DFT results

Compound; Space group; Method; Remark; Alloy formation enthalpy from the R3̄ parent compounds YSc₃O₆ and YAl₃O₆ [meV atom⁻¹]
YSc2AlO6; R3; DFT-LDA; doubtful: it includes the strain energy of another functional's geometry; 12.96